* sapphire (aluminum oxide), point defect Ag_Al, net magnetization 0 μB (q = +2), 1 μB (q = +1): r²SCAN (remark: such values missed their lab check) lattice relaxation energy in charge state +2, starting from the relaxed structure of charge state +1 0.76 eV, electron–phonon coupling strength (Huang–Rhys factor) in charge state +2, from the geometry of charge state +1 11, accepting-mode phonon energy ħΩ for charge state +2, along the +2/+1 configuration coordinate 53 meV, lattice relaxation energy in charge state +1, starting from the relaxed structure of charge state +2 0.88 eV, electron–phonon coupling strength (Huang–Rhys factor) in charge state +1, from the geometry of charge state +2 12, accepting-mode phonon energy ħΩ for charge state +1, along the +2/+1 configuration coordinate 57 meV